Ag2BiGeTe4 (I-42m); r2SCAN+rVV10; spectral extent of optical hyperbolicity 0.29 eV; interband ε_2 averaged over 800–2500 nm 5.6
Pt12Cu3Al (P4/mmm); r²SCAN; spectral extent of optical hyperbolicity 0.00 eV; interband ε_2 averaged over 800–2500 nm 63
ordered Ga0.6Al0.4 (Fdd2); r²SCAN; spectral extent of optical hyperbolicity 0.00 eV; interband ε_2 averaged over 800–2500 nm 109
Ta2Nb10RhAu3 (Pmmm); r²SCAN; spectral extent of optical hyperbolicity 0.00 eV; interband ε_2 averaged over 800–2500 nm 69
TiAg3Zn12 (P4/mmm); r²SCAN; spectral extent of optical hyperbolicity 0.00 eV; interband ε_2 averaged over 800–2500 nm 67
TiSbS2 (R-3m); r²SCAN; spectral extent of optical hyperbolicity 0.02 eV; interband ε_2 averaged over 800–2500 nm 22
AgIn2Ga2 (Ibam); r²SCAN; spectral extent of optical hyperbolicity 0.00 eV; interband ε_2 averaged over 800–2500 nm 63
LaNi6Ge4 (P-6m2); r²SCAN; spectral extent of optical hyperbolicity 0.00 eV; interband ε_2 averaged over 800–2500 nm 34
Y2IrGa3 (Cm); r²SCAN; spectral extent of optical hyperbolicity 0.00 eV; interband ε_2 averaged over 800–2500 nm 33
BaPt2SnBi (P21/m); r2SCAN+rVV10; spectral extent of optical hyperbolicity 0.00 eV; interband ε_2 averaged over 800–2500 nm 26
Hf2Cu7 (C2/m); r²SCAN; spectral extent of optical hyperbolicity 0.00 eV; interband ε_2 averaged over 800–2500 nm 46
Mg4Pd5Cu (P4/mmm); r²SCAN; spectral extent of optical hyperbolicity 0.00 eV; interband ε_2 averaged over 800–2500 nm 28
Mg2HfIn3 (Cmmm); r²SCAN; spectral extent of optical hyperbolicity 0.00 eV; interband ε_2 averaged over 800–2500 nm 34
Ca3Cu3Ge (C2/m); r²SCAN; spectral extent of optical hyperbolicity 0.00 eV; interband ε_2 averaged over 800–2500 nm 33
La2PtZn3Ga4 (P-4m2); r²SCAN; spectral extent of optical hyperbolicity 0.00 eV; interband ε_2 averaged over 800–2500 nm 33
Ba2AuIn7 (P4mm); r²SCAN; spectral extent of optical hyperbolicity 0.00 eV; interband ε_2 averaged over 800–2500 nm 27
Ca3ScZn4 (P4/mmm); r²SCAN; spectral extent of optical hyperbolicity 0.00 eV; interband ε_2 averaged over 800–2500 nm 28
Ba2Zn3Al5 (P-4m2); r²SCAN; spectral extent of optical hyperbolicity 0.00 eV; interband ε_2 averaged over 800–2500 nm 29
BaSrAuIn (Amm2); r²SCAN; spectral extent of optical hyperbolicity 0.00 eV; interband ε_2 averaged over 800–2500 nm 26
CaCu2 (P6/mmm); r²SCAN; spectral extent of optical hyperbolicity 0.12 eV; interband ε_2 averaged over 800–2500 nm 13
CaCu10Ag (Pmmm); r²SCAN; spectral extent of optical hyperbolicity 0.00 eV; interband ε_2 averaged over 800–2500 nm 31
Ni5GaP2 (Immm); r²SCAN; spectral extent of optical hyperbolicity 0.00 eV; interband ε_2 averaged over 800–2500 nm 42
YNiAl4 (Pmma); r²SCAN; spectral extent of optical hyperbolicity 0.00 eV; interband ε_2 averaged over 800–2500 nm 33
Sr3Ag2Zn9 (Immm); r²SCAN; spectral extent of optical hyperbolicity 0.00 eV; interband ε_2 averaged over 800–2500 nm 49
Ba2Pd4PtSb3 (P-4m2); r²SCAN; spectral extent of optical hyperbolicity 0.00 eV; interband ε_2 averaged over 800–2500 nm 24
Sc2NiSi (Amm2); r²SCAN; spectral extent of optical hyperbolicity 0.33 eV; interband ε_2 averaged over 800–2500 nm 33
YScPdGa (Amm2); r²SCAN; spectral extent of optical hyperbolicity 0.00 eV; interband ε_2 averaged over 800–2500 nm 36
Mg2Pd4CuSb (R-3m); r²SCAN; spectral extent of optical hyperbolicity 0.00 eV; interband ε_2 averaged over 800–2500 nm 36
NbW4Mo (C2/m); r²SCAN; spectral extent of optical hyperbolicity 0.00 eV; interband ε_2 averaged over 800–2500 nm 29
YMgPt2 (P4/mmm); r²SCAN; spectral extent of optical hyperbolicity 0.00 eV; interband ε_2 averaged over 800–2500 nm 37
Ca2MgPd3 (R-3m); r²SCAN; spectral extent of optical hyperbolicity 0.00 eV; interband ε_2 averaged over 800–2500 nm 36
Sc3Rh4Cu (R-3m); r²SCAN; spectral extent of optical hyperbolicity 0.00 eV; interband ε_2 averaged over 800–2500 nm 38